DFT results

HSE06+D3 predicts that delta-gallium selenide (P63mc, No. 186) has a formation energy of -0.67 eV atom⁻¹. Experiment gives GaSe (phase not stated) a formation enthalpy of -161.2 kJ/mol.

PBE0 predicts that Zn7Ta8VO28 (P1) has a formation energy of -2.51 eV atom⁻¹.

r2SCAN+rVV10 gives Cu3PS4 (Pmn21) a formation energy of -0.38 eV atom⁻¹.

HSEsol gives Ag8Mg16GaAl7Te32 (I-42m, No. 121) a formation energy of -0.73 eV atom⁻¹.

DFT-r2SCAN predicts that DyNi4As2 (P42/mnm, No. 136) has a formation energy of -0.66 eV atom⁻¹.

DFT-r2SCAN predicts that Sr2FeIrO6 (P-1, No. 2) has a formation energy of -2.09 eV atom⁻¹.

DFT-r2SCAN predicts that YRu2O6 (P-31m, No. 162) has a formation energy of -1.89 eV atom⁻¹.

DFT-r2SCAN gives hexagonal gadolinium indate a formation energy of -2.80 eV atom⁻¹.

r2SCAN+rVV10 gives AgCd2GaSe4 (I-42m, No. 121) a formation energy of -0.62 eV atom⁻¹.

DFT-r2SCAN predicts that Hf2ZrIrN (Cmcm, No. 63) has a formation energy of -1.31 eV atom⁻¹.

r2SCAN+rVV10 gives Ag2InTe3 (C2/m, No. 12) a formation energy of -0.17 eV atom⁻¹.

DFT-HSE06 predicts that Ag2TaNbO6 (P4/mmm, No. 123) has a formation energy of -2.00 eV atom⁻¹.

DFT-r2SCAN gives Hg3Tl (Pm-3m, No. 221) a formation energy of -0.04 eV atom⁻¹.

DFT-r2SCAN predicts that Ba3In2O6 (I4/mmm) has a formation energy of -2.42 eV atom⁻¹.

DFT-r2SCAN predicts that Li8Cd (I4/mmm) has a formation energy of -0.08 eV atom⁻¹.

revTPSS gives Zr4AlC3 (P63/mmc, No. 194) a formation energy of -0.88 eV atom⁻¹.

DFT-r2SCAN gives V6RuGa (P4/mmm) a formation energy of -0.23 eV atom⁻¹.

r2SCAN+U predicts that CuNi7Ta16O48 (P-1, No. 2) has a formation energy of -2.77 eV atom⁻¹.

r2SCANh predicts that Be7Cd8ZnSi16As32 (I-4, No. 82) has a formation energy of -0.23 eV atom⁻¹.

DFT-r2SCAN gives KNa2AsO4 (I-42m, No. 121) a formation energy of -1.89 eV atom⁻¹.

B3LYP predicts that Lu7Bi8ScO32 (I222) has a formation energy of -2.05 eV atom⁻¹.

DFT-r2SCAN predicts that Zr3Mn2Ga6 (Pmmn) has a formation energy of -0.55 eV atom⁻¹.

optB86b-vdW predicts that ScSCl (Pmmn, No. 59) has a formation energy of -2.19 eV atom⁻¹.

HSEsol predicts that Ba3(BO3)As (P63/mmc) has a formation energy of -2.48 eV atom⁻¹.